First-principles data

Mo substituting for Ni at the Σ3 (112)[1$\bar{1}$0] symmetric tilt grain boundary in NiAl with the CsCl structure, substituting on the most compressed Ni site, one solute atom per 0.80 nm² by DFT-r2SCAN (remark: not checked against measurements) -> segregation energy from a substitutional site in bulk NiAl (negative if bound) 0.07 eV
sulfur substituting for aluminum at the coincidence interface of NiAl(110) with N-terminated wurtzite-type AlN(000$\bar{1}$), substituting for Al 1.8 Å from the interface plane, one solute atom per 0.93 nm², matched at 8:11 surface cells, rotated by 12.4°, AlN strained by 3.7% and -2.7% by DFT-r2SCAN (remark: not checked against measurements; an idealized interface, with no sites tried inside the AlN; the solute relaxes over 1 Å off that site) -> segregation energy from a substitutional site in bulk NiAl (negative if bound) -1.33 eV